{"formula": "Al3Ru2", "sg": "I4/mmm", "case": "cadmium dopant on a ruthenium site (Cd_Ru), 1 in 10", "xc": "vdW-DF3-opt1", "average DOS within approximately ±0.4 eV of the Fermi level [states/eV per atom]": 0.285}